compound	symmetry	system	functional	remark	result
SiH(NMe2)3 adsorbed on Si(100)-(2×1), with one NH2 and one H on each dimer, and every NH2 on the same side of the row	-	coverage 0.85 per nm², intact	RPBE-D3//r2SCAN+rVV10	not checked against measurements	adsorbate binding energy Eb (more negative = stronger binding) -0.61 eV
a regular O atom near the interface of amorphous Al2O3 on amorphous In3GaZn2O8	-	1.4 Å into the amorphous In3GaZn2O8 from interface 2, total charge +1, reaction: O-H → H on another O, sought towards the channel's middle	r2SCAN + harmonic transition-state theory	one path at one site in one model; only H's modes are counted; no tunnelling; not checked against measurements	kH/kD for the forward reaction at 125 °C 3.7; kH/kD for the forward reaction at 400 °C 2.4; reverse H/D kinetic isotope effect at 125 °C 3.6; reverse H/D kinetic isotope effect at 400 °C 2.3
a-Si₂N₂O with NH₂, OH and NH surface densities of 1.7, 3.4 and 3.4 nm⁻²	-	reaction O-H* + GeCl4 → O-GeCl3* + HCl, 1.18 nm² cell, gas at 10 Pa	transition-state theory on ωB97M-V//r2SCAN+rVV10	r2SCAN+rVV10 missed its lab check on sticking probabilities; includes a surface proton's move; its edge-sharing tetrahedra may be unusually reactive; one patch of a glass that a learned potential made; the adsorbed by-product has given its proton to another atom; the slab has a lower form; with estimated vibrations	log10 of the net rate per site in s⁻¹ at 150 °C, for this reaction in the absence of competing ones -3.2; log10 of the net rate per site in s⁻¹ at 250 °C, for this reaction in the absence of competing ones -2.8; log10 of the net rate per site in s⁻¹ at 350 °C, for this reaction in the absence of competing ones -2.5; log10 of the net rate per site in s⁻¹ at 450 °C, for this reaction in the absence of competing ones -2.3
BH₂Cl/Rh(211) adsorption system	-	-	rev-vdW-DF2	this method missed its lab check	adsorption energy ΔE_ads (exothermic negative) -2.53 eV; formation energy w.r.t. BH₃(g) + HCl(g) + H₂(g) -3.48 eV
fluorinated hexagonal wurtzite (P6_3mc) ZnO(101̄0) with 11.9 F/nm²	-	reaction Zn(CO)* + 2 F* → Zn vacancy + ZnF2(CO)(g) at a top Zn atom (originally bonded to 4 F and 1 O), 1.34 nm² cell	ωB97M-V//r2SCAN+rVV10	not checked against measurements; the surface is metastable, as it has a lower form	etch product desorption energy 2.71 eV
gas-phase dissociative ionization e⁻ + SiMe2(OEt) → SiMe2 + OEt⁺ (rearranged) + 2 e⁻	-	-	CCSD(T)//ωB97X-D3(BJ)	not checked against measurements	thermochemical reaction threshold ΔE(0 K) 10.09 eV
hydroxylated α-cristobalite SiO₂(101) (single silanols, 4.9 OH/nm²)	-	band of the Hf-O stretch of OH bonded to Hf (the 3rd highest in wavenumber of 3 such; 2 modes per cell) at the reacting site before the step Hf-O-H* + ZrCl4 → Hf-O-ZrCl3* + HCl (earlier: HfCl4 binds at O-H and loses Cl as HCl, then H2O replaces the grafted group's Cl with OH, releasing HCl (three times)), 1.6 nm² cell	r2SCAN+rVV10	such values missed their lab check in r2SCAN+rVV10	intensity-weighted average harmonic wavenumber 546 1/cm; harmonic frequency of the deuterated isotopologue (D replacing H) 496 1/cm
TaReSi	P6̄2m	r2SCAN structure	HSE06 + Boltzmann transport with a constant mean free path	the same calculation in r2SCAN missed its lab check; the mean Hall coefficient's sign depends on the scattering that is assumed; may not be converged	apparent carrier density 1/(e·abs(⟨RH⟩)) at 295 K 37.9 ×10²² cm⁻³; ratio of Hall mobility to mean free path (in nm) at 295 K 0.0942 cm² V⁻¹ s⁻¹